PET-OMat-S (machine-learned potential) run on Pd₂GeSi (P2₁/m, no. 11) (remark: without LO-TO splitting) finished: top zone-centre optical mode = 333 cm⁻¹
PBEsol run on CoCu₂Al₂ (R3m, no. 160) finished: average DOS within approximately ±0.2 eV of the Fermi level = 0.678 states/eV per atom, spin polarization near the Fermi level = -36.57 %, max. atomic spin moment ms = 0.911 Bohr magnetons
PBE run on Sc₅Cr₂C₇ (Cmmm, no. 65) finished: formation enthalpy = -0.4 eV atom⁻¹
r2SCAN run on PbSb (P4/mmm, no. 123) finished: a-axis length = 3.129 Å, c lattice constant = 6.411 Å, ρ = 8.700 g/cm³, avg. NN distance rNN = 3.129 Å
PET-OMat-S (machine-learned potential) run on Ti₄Si₃Ge (Pmmm, no. 47), (010) biaxial strain, ε = +1% finished: energy relative to the unstrained structure = 1.758 meV atom⁻¹, average in-plane stress (tensile positive) = 1.767 GPa
r2SCAN run on HfTaNb₄N₆ (Pm, no. 6), uniaxial [010] strain of -3.6% finished: mean atomic volume = 11 Å³/atom
PBE+U run on La₂CoTi₃O₁₀ (I4̄m2, no. 119) finished: formation enthalpy = -3.4 eV atom⁻¹
PET-OMat-S (machine-learned potential) run on CoPd (P3m1, no. 156), uniaxial [0001] strain of -2.4% finished: mean atomic volume = 13 Å³/atom
PBEsol run on PbZrO₃ (P4mm, no. 99), (001) biaxial strain, ε = -1% finished: orientationally averaged effective hole mass (harmonic average) = 0.540 mₑ, energy relative to the unstrained structure = 2.041 meV atom⁻¹, average in-plane stress (tensile positive) = -2.068 GPa
Tersoff (force field) run on high tridymite (SiO₂), uniaxial [11̄00] strain of -2% finished: energy relative to the unstrained structure = 1.740 meV atom⁻¹, uniaxial stress σ (positive in tension) = -1.570 GPa
PBE run on Rb₂Sn₂Cl₃I₃ (Pmmm, no. 47) finished: formation enthalpy = -1.2 eV atom⁻¹
PET-OMat-S (machine-learned potential) run on BiSbSTe₂ (R3m, no. 160) finished: formation enthalpy = 0.1 eV atom⁻¹
PBEsol run on HfVO₄ (Pc, no. 7), at 4 gigapascals finished: average DOS within approximately ±0.4 eV of the Fermi level = 0.347 states/eV per atom, spin polarization near the Fermi level = 96.92 %, max. atomic spin moment ms = 0.983 Bohr magnetons
CHGNet 0.3.0 (machine-learned potential) run on InBiNi₂O₆ (R3, no. 146) finished: bulk modulus B0 = 91 GPa
PBE run on Ca₄LaCo₅ (P2₁/m, no. 11) finished: max. atomic spin moment ms = 1.150 Bohr magnetons
revTPSS run on TiW₂NbSi₄ (Pmm2, no. 25), +2.4% axial strain along [100] at fixed cross-section finished: average DOS within approximately ±0.2 eV of the Fermi level = 0.495 states/eV per atom
PBEsol run on NiSi2 (Fm-3m), -1% uniaxial strain along [001] (remark: without LO-TO splitting) finished: top zone-centre optical mode = 342 cm⁻¹
r2SCAN run on Ge₂SbGaTe₅ (P3m1, no. 156) (remark: doubtful: it includes the strain energy of another functional's geometry) finished: formation enthalpy = -0.1 eV atom⁻¹
B3LYP run on Cd₂STe (P3m1, no. 156), +3% (0001) biaxial strain, out-of-plane dimension fixed finished: calculated bandgap energy = 1.1 eV
PBE+U run on W2MoO9 (Cmmm) (remark: doubtful) finished: orientationally averaged effective hole mass (harmonic average) = 1.872 mₑ
PBE run on Fe₂IrNi₅ (I4/mmm, no. 139), at 16 gigapascals finished: calculated bandgap energy = 0.0 eV
PET-MAD-S 1.6 (machine-learned potential) run on WMo₂N₃ (P3̄m1, no. 164) finished: formation enthalpy = -0.4 eV atom⁻¹
PET-OMAD-S (machine-learned potential) run on WMoN₂ (Pmma, no. 51) (remark: doubtful: the cells may differ in a second way, such as a distortion that only some of them made, so their differences needn't come from the stated change) finished: mean atomic volume = 10 Å³/atom
r2SCAN run on Sn₃S₂Se (P3̄m1, no. 164), uniaxial [112̄0] strain of +1% finished: energy relative to the unstrained structure = 0.497 meV atom⁻¹, uniaxial stress σ (positive in tension) = 0.645 GPa